Calculated properties

r²SCAN run on Pd₃PtAl₃Ge (R3, no. 146) (remark: doubtful: it includes the strain energy of another functional's geometry) finished: Pd₄Al₃Ge–Pt₄Al₃Ge mixing energy (R3 endmembers as reference) = -18.33 meV/atom
r²SCAN run on Pd2Pt2Al3Ge (P1) (remark: doubtful: it includes the strain energy of another functional's geometry) finished: Pd₄Al₃Ge–Pt₄Al₃Ge mixing energy (R3 endmembers as reference) = -18.92 meV/atom